DFT results

With harmonic transition-state theory on r²SCAN+rVV10//rev-vdW-DF2, we obtain for the reaction SiI2N(C(CH3)(NCH3))(CH3)* → Me-amd* + SiI2* on Co/Si-terminated CoSi2(110) (Me-amd: N,N'-dimethylacetamidinate) (remark: the same calculation in rev-vdW-DF2 missed its lab check on barriers) a log10 of the forward rate constant in s⁻¹ (200 °C) of 7.7, a log10 of the forward rate constant in s⁻¹ (300 °C) of 8.6 and a log10 of the forward rate constant in s⁻¹ (400 °C) of 9.2.